Computed values

Formula & Case & Functional & E_surf [J/m^2] \\
\hline
(10-10)-oriented NiAs-type cobaltous sulfide surface & 5.7 Å thick layer & DFT-PBEsol & 0.6 \\